| Compound | Symmetry | System | Functional | Remark | Result |
|---|---|---|---|---|---|
| 4H-SiC | P63mc | interstitial O, 4H polytype, charge +1, spin 1/2, about Cs symmetry, nucleus: Si with 4 C at 1.81 to 1.87 Å, 1.81 Å from the atom with the most spin, mean of 2 alike | DD-PBE0 on HSE06 geometries | the isotropic part lacks core polarization | isotropic HFCC of ²⁹Si 31.0 MHz; ²⁹Si dipolar hyperfine coupling T (A∥ = a_iso + 2T) 1.18 MHz |
| clean Ru(0001) | - | C atom (bonded to H, 2 C and Ru, and to Ru of the surface; one of 2 alike) of intact adsorbed RuCp2, adsorbate coverage of 0.99 per nm² | PBEsol ΔSCF on r²SCAN+rVV10 geometries | its lab check passed, but had no case like this; partly dissociated, with a bond stretched by over 18%; at best metastable, as a reacted form is lower | EB(C 1s) (EF = 0, calibrated to one experimental line) 284.71 eV |
| the reactant complex of the gas-phase ligand exchange MoI4 + Si2H6 → MoHI3 + SiH3SiH2I | - | triplet | r²SCAN-D4//ωB97X-D3(BJ) | not checked against measurements | enthalpy minus the summed enthalpies of the isolated reactants, all at 298 K -4.0 kJ mol⁻¹ |
| (101) facet of SiO2 (α-cristobalite) terminated by NH2 at an areal density of 4.9 nm⁻² | - | band of the symmetric N-H stretch of NH2 bonded to Hf and Si (one mode per cell) at the reacting site after the step N-H* + HfCl4 → N-HfCl3* + HCl, slab model with a cell area of 1.6 nm² | HSE06-D3(BJ) | such values missed their lab check in r2SCAN+rVV10; one of several forms of this termination; the product may have lower forms | ω_harm 3427 cm^-1 |
| Sb substituting for Si at the coincidence interface of tetragonal MoSi2(110) with Si-terminated 3C-SiC(111) | - | areal solute density 1/0.71 nm⁻², commensurate 4:9 surface cells, θ = 0.1°, ε(SiC) = -2%, -2.3% | PBEsol | the same calculation in r2SCAN missed its lab check; an idealized interface, with no sites tried inside the SiC; includes a transfer of charge that parted faces wouldn't have | ΔW_sep per solute atom (Rice-Wang), solute on the SiC fracture surface, negative for embrittlement -2.29 eV |
| gaseous Ni(iPrCp)2 | - | - | ωB97M(2)//PBE0-D3(BJ) | - | broken-symmetry singlet–triplet energy difference, E(BS singlet) − E(triplet) 23.5 kJ mol⁻¹ |
| alpha-aluminium oxide | - | W interstitial (W_i), charge +1, spin 1/2, about Ci symmetry, nucleus: Al with 6 O at 1.79 to 2.22 Å and 1 W at 2.28 Å, 2.28 Å from the atom with the most spin, mean of 2 alike | DD-PBE0 on HSE06 geometries | - | aluminum-27 nuclear quadrupole coupling eQV_zz/h -12.1 MHz; local spin population from Voronoi analysis 0.006 electrons |
| clean W(110) | - | reaction Mo(NtBu)2(NMe2)2 → Mo(NtBu)(NMe2)2* + NtBu* (Mo(NtBu)2(NMe2)2 = bis(tert-butylimido)bis(dimethylamido)molybdenum) at a full inhibitor layer of acetylacetone (enol) (bound by Hacac → C5H7O2* + ½ H2; 2.7 per nm²), surface cell area 1.48 nm², p = 10 Pa | transition-state theory on rev-vdW-DF2//r²SCAN+rVV10 | not checked against measurements; from a constrained structure, not a true saddle; with estimated vibrations | log10(k/s⁻¹) from the adsorbed state at 250 °C -72.6 |
| the reaction CHCCHCHCO* → CCHCHCO* + CH* on Mo(110) | - | - | RPBE//rev-vdW-DF2 | - | activation barrier relative to the adsorbed reactant 0.81 eV |
| gaseous Rh(acac)(chd) | - | acac: acetylacetonato, chd: 1,3-cyclohexadiene | PBE0-D3(BJ) | - | total dipole moment 0.38 D; orbital energy of the HOMO -5.90 eV; calculated HOMO–LUMO gap 4.97 eV; E_ZPE 626.4 kJ mol⁻¹; S° at T = 298 K 499 J/(mol K); harmonic wavenumber of the most intense infrared absorption 1641 cm^-1 |
| zincblende gallium(III) arsenide | - | Al replacing Ga (Al_Ga), electrically neutral, 1x10^20 defects/cc | r²SCAN + T-matrix and Boltzmann transport | this method missed its lab check | suppression of the phonon thermal conductivity at room temperature 14 %; additional thermal resistivity at room temperature 3.7 m K/kW |
| reaction CHFI(g) + e⁻ → CHI⁻(g) + F(g) | - | - | CCSD(T)//ωB97X-D3(BJ) | not checked against measurements | 0 K thermochemical threshold energy 3.04 eV |
| an adlayer of (CH3)3CN on Si-terminated tetragonal WSi2(112) | - | 1.24 nm² cell | optB88-vdW//rev-vdW-DF2 | not checked against measurements; the surface itself rearranges; may be far too high, as forms that rebuild the surface were set aside | integral formation energy per adsorbate at 4.8 nm⁻² coverage, vs. CH4(g), NH3(g) and H2(g) 2.75 eV |
| N2O on OH/H-terminated Si(100)-(2×1), one of each per dimer, with the OH groups all on one side of the dimer row | - | adsorbed as the whole molecule, 0.85 per square nanometre | r²SCAN+rVV10 | at best metastable, as a reacted form is lower in r2SCAN+rVV10 | shortest H···N hydrogen-bond distance (surface O-H donor) 2.04 Å; largest-magnitude change in N-O bond length on adsorption (signed) -0.006 Å; largest-magnitude change in N-N bond length on adsorption (signed) -0.001 Å |
| gas-phase oxidative addition Rh(MeCp) + HI → RhH(MeCp)I | - | - | PW6B95-D3(BJ)//ωB97X-D3(BJ) | the same calculation in ωB97M-V missed its lab check on transition metals' reaction enthalpies | enthalpy change from reactants to products at 298 K -232.3 kJ mol⁻¹ |
| reaction Ni(acac)2(g) + 2 SiH3N(CH3)2(g) → NiSi2(s) + 2 CH3C(O)CHCCH2(g) + 2 CH3NCH2(g) + 3 H2(g) + 2 H2O(g) | - | acac: acetylacetonate | optB88-vdW//rev-vdW-DF2 | this method missed its lab check, putting depositions too far uphill | reaction energy (electronic) 5.34 eV; Gibbs reaction energy at 200 °C, all gases at 1 bar each 0.51 eV; Gibbs reaction energy at 300 °C, all gases at 1 bar each -0.37 eV; Gibbs reaction energy at 400 °C, all gases at 1 bar each -1.27 eV |
| substrate-free (010) film of beta-Ga2O3 (C2/m) made up of 9 cationic layers | - | pristine surface, indexed using lattice parameters 12.2, 3.0 and 5.8 Å | r²SCAN+rVV10 | not checked against measurements | effective co-ordination number of cation layer 1, counting inwards from each face and averaging the two 3.6; effective co-ordination number of cation layer 2, counting inwards from each face and averaging the two 4.4; effective co-ordination number of cation layer 3, counting inwards from each face and averaging the two 4.9; effective co-ordination number of cation layer 4, counting inwards from each face and averaging the two 4.9; effective co-ordination number of cation layer 5, counting inwards from each face and averaging the two 4.9 |
| S vacancy near the interface of a-HfO2 on ML MoS2 | - | 1.5 Å into monolayer MoS2 from interface 2, site bonded to 3 Mo | r²SCAN+rVV10 | one site in one model; a broken-symmetry spin state; the same calculation in HSE06 missed its lab check | effective Hubbard correlation energy U of the defect at charge -1 0.51 eV |
| the gas-phase dissociative electron attachment e⁻ + ZrCp2Me2 → ZrCp2Me + CH3⁻ | - | - | r²SCAN-D4//ωB97X-D3(BJ) | not checked against measurements | 0 K thermochemical threshold energy 2.55 eV |
| HfF4 surface with (100) orientation | - | reaction Hf(TMEDA)* + 4 F* → Hf vacancy + HfF4(TMEDA)(g) (TMEDA = tetramethylethylenediamine) at a top Hf atom (originally bonded to 6 F), in-plane supercell area: 1.52 nm2 | RPBE//r²SCAN+rVV10 | not checked against measurements | E_des of the etch product -1.06 eV |
| ZnS | F-43m | slip by 1/2[1-10] on (111), in the glide set | LDA on r²SCAN geometries | not checked against measurements | unstable stacking fault energy γ_usf with relaxation only normal to the slip plane 3036 mJ/m² |
| Mo3Al | Pm-3n | F diffusing interstitially, HF/H2 atmosphere at 1 bar per gas, treated as a dilute solid solution with no compound precipitation | r²SCAN + harmonic transition-state theory | not checked against measurements | log10 P (permeability in atoms/m/s, T = 100 °C) -39.9; log10 P (permeability in atoms/m/s, T = 400 °C) -14.3; log10 P (permeability in atoms/m/s, T = 800 °C) -2.3 |
| HF-induced Si–O scission of Si(NHSiH3)2(OH)-OSiH3 (SiON cluster model) in water | - | 1 M etchant, 3 more waters treated explicitly, associative channel | ωB97M-V/C-PCM//B3LYP-D4 | this method missed its lab check; in ωB97M-V/SMD it lies below a neighboring minimum, so is no barrier from that side | Gibbs free energy of the second transition state (H transfer) relative to the separated reactants at 25 °C 48.7 kJ mol⁻¹ |
| otherwise H-saturated Ge(110) | - | reaction CH3* + H* → CH4(g) (recombinative desorption) at two bonded surface atoms (Ge-CH3 and Sn-H), 1.36 nm² simulation cell | transition-state theory on HSE06-D3(BJ)//r²SCAN+rVV10 | r2SCAN+rVV10 missed its lab check on barriers; a higher saddle may lie on the way; the surface rearranged as it relaxed | log10[k(300 °C)/s⁻¹] -5.5; log10[k(400 °C)/s⁻¹] -2.6; log10[k(500 °C)/s⁻¹] -0.5 |
| one chromium atom on free-standing monolayer 1H-WS2 with oxygen in place of one sulfur of the upper face | - | - | HSE06+rVV10 on r²SCAN+rVV10 geometries | not checked against measurements; the path crosses beside the opening; assumes that the spin changes freely | through-sheet diffusion barrier from above, starting at the landing site 4.22 eV; through-sheet diffusion barrier from below, starting at the landing site 4.14 eV |
| tetragonal (P42/nmc) phase of HfO2 doped with Gd on 12.5% of cation sites, with 3.12% of the O sites vacant for charge compensation | - | Hf28Gd4O62 SQS supercell, one configuration, matched to the polar phase's (111) plane at -2% biaxial strain, own lowest-energy orientation | r²SCAN+rVV10 | the tetragonal cell is distorted, and is tetragonal only on average | average QTAIM atomic charge of Gd 2.21 e; average QTAIM atomic charge of Hf 2.73 e; average QTAIM atomic charge of O -1.38 e |
| Y in place of Hf at the head-to-tail 90° domain wall on (011) in polar orthorhombic (Pca21) HfO2 | - | a twin that exchanges b and c, by the operation (a,c,b), charge -1, defect at (0, 0, 0) of the non-polar parent's cell, one defect per 74 Å² of wall, wall moving with oxygen staying in its cation tetrahedron | HSE06 on r²SCAN+rVV10 geometries | not checked against measurements; the periodic cell distorts the wall's potential step; uncorrected for its images' field, which can attract the wall | energy barrier for the domain wall to step through the defect in the easier direction 0.019 eV; ΔE‡ of the domain-wall step through the defect, harder direction 0.183 eV; overall migration barrier of the domain wall past the defect in the easier direction 0.219 eV; overall migration barrier of the domain wall past the defect in the harder direction 0.246 eV |
| gas-phase reaction Rh(EtCp)(CO)2 + NH3 → Rh(NH2)(CO)2 + EtCpH | - | - | ωB97M(2)//PBE0-D3(BJ) | not checked against measurements; the saddle lies below the separated products; the barrier from the reactants' complex may be much higher | ΔH‡ (298 K), one step, relative to separated reactants 137.8 kJ mol⁻¹ |
| gaseous GeH2F | - | name: fluorogermyl radical | ωB97X-D3(BJ) | - | germanium–hydrogen distance (centre to ligand) 1.546 Å; germanium–fluorine distance 1.749 Å; angle F-Ge-H 105 °; H–Ge–H interatomic angle 113 ° |
| tantalum metal | Im-3m | freestanding 1.4-nm-thick (110)-oriented thin film, 6-layer slab | PBEsol on rescaled r²SCAN geometries | this method missed its lab check on elements' work functions | work function 4.81 eV |
| wurtzite GaN alloyed with Ca and Hf at 8.33% and 8.33% of the cation sites, respectively | - | zero external stress, single Ga40Ca4Hf4N48 SQS cell, concerted ferroelectric switching via layered hexagonal geometry | r²SCAN+rVV10 | - | volume per cation site (TS) 23.35 Å^3; c/a ratio at the saddle point 1.372; calculated bandgap energy (at the transition state) 1.6 eV |
| gas-phase reaction Al(CH3CH(CH2)CH3)I2 → Al(CH3CH(CH2)CH3)I + I | - | - | CCSD(T)//PBE0-D3(BJ) | not checked against measurements | molar enthalpy of reaction at 298 K 343.3 kJ mol⁻¹ |